Computed values

Compound; Symmetry; Theory; d_avg (Nb site to first-shell neighbours) [angstrom]
Nb5Pt3Si8; Pm; r2SCAN; 2.883